SnSiO4 in Cmmm, (010) surface, 12.9 Å film; SevenNet-l3i5 (machine-learned potential); surface energy γ: 1.13 J m-2